Computed values

crystal  case  functional  remark  transition-state energy relative to the separately adsorbed reactants [eV]
the reaction CH3CO* + O* → CH2CO* + OH* on Mo(110)  -  rev-vdW-DF2  this method missed its lab check  1.39
reaction RuOF$_4$* + Zn* → RuOF$_3$* + ZnF* on the Ru(0001) surface  -  optB88-vdW//rev-vdW-DF2  the same calculation in rev-vdW-DF2 missed its lab check; the saddle is only one stage's, and another may be higher; DFT didn't follow the whole path; the top lies below the separated reactants or products  -0.05
the reaction Ir(cod)* + O* → Ir(cyclo[CCH2CH2CHCHCH2CH2CH])* + OH* on Ir(111)  cod: 1,5-cyclooctadiene  optB88-vdW//rev-vdW-DF2  the same calculation in rev-vdW-DF2 missed its lab check  1.44
the reaction RhF* + H* → Rh* + HF* on Rh(111)  -  optB88-vdW//rev-vdW-DF2  the same calculation in rev-vdW-DF2 missed its lab check; the saddle is only one stage's, and another may be higher; DFT didn't follow the whole path  0.97
reaction CH$_3$C(O)CHC(O)CH$_2$O* + O* → CH$_3$C(O)CHC(O)CHO* + OH* on the Cu(111) surface  -  optB88-vdW//rev-vdW-DF2  the same calculation in rev-vdW-DF2 missed its lab check  0.76
the reaction WBr5* + SiCl3* → WBr4* + SiBrCl3* on Si-terminated tetragonal WSi2(112)  -  rev-vdW-DF2  this method missed its lab check; further bonds break past the saddle  1.20
bimolecular surface step from Al(CH$_3$CH(CH$_2$)CH$_3$)2* + TiF$_4$* to Al(CH$_3$CH(CH$_2$)CH$_3$)2F* + TiF$_3$* on Al$_3$Ti(110) terminated by Al atoms  -  r²SCAN+rVV10//rev-vdW-DF2  the same calculation in rev-vdW-DF2 missed its lab check; the barrier may be too low, as DFT didn't follow the whole path  1.21